Simulation summary

PBE0-D3(BJ) predicts that the gas-phase reaction TaF4(SH) → TaF4 + SH has a length of the Ta-S bond to the dissociating ligand before dissociation of 2.363 Å, an overall Wiberg-Mayer bond order between the leaving ligand and the rest of the complex of 1.12, a relaxed bond stiffness (inverse compliance) of the bond being cleaved of 239 N/m, a QTAIM charge of the leaving ligand in the reactant of -0.41 e and an electronic bond dissociation energy without fragment relaxation of 377 kJ/mol.